DFT results

With r2SCAN+rVV10, we obtain for NaBa3NbS6 (R-3c) a hole eff. mass (ab plane) of 3.0 m₀ and a hole eff. mass (c direction) of 1.7 m₀.